Calculations on the reaction Ru(CH2CHCHCH2)(PhEt)* → Ru(cyclo[C(CHCH3)CHCHCHCHCH])(CH2CHCHCH2)* + H* on Ru(0001) precovered with 7.5 CO per nm² (1.59 nm² cell, PhEt: ethylbenzene) with rev-vdW-DF2 yield a length of the breaking C-H bond in the transition state of 1.50 Å, an imaginary frequency of the transition state (magnitude, rigid slab) of 841 cm⁻¹, a total net Bader charge of the adsorbed species in the TS geometry of 0.22 e and a ZPE(TS) − ZPE(reactant state) of -0.11 eV.